Computed values

- amorphous InGaZnO4 of low density (5.53 g/cm³), O atom (neighbours Zn at 1.93 Å (which has 3 O), Zn at 1.98 Å (4 O), Zn at 2.07 Å (5 O), In at 2.41 Å (6 O); 4.96 Å from the defect) at an O vacancy holding one H (charge 0; as H on metal; the missing O was bonded to 3 In and 1 Ga; nearest metals Ga at 1.9 Å, In at 2.6 Å, In at 2.6 Å, In at 3.2 Å and Ga at 3.2 Å): LAK on r²SCAN geometries (remark: not checked against measurements; a learned potential made the glass; this form is never the stable one in HSE06) isotropic ¹⁷O hyperfine constant a_iso -27.9 MHz, smallest-magnitude principal component of the oxygen-17 hyperfine interaction -14.8 MHz, intermediate-magnitude principal component of the oxygen-17 hyperfine interaction -15.1 MHz, ¹⁷O HFC tensor principal value of greatest magnitude -53.7 MHz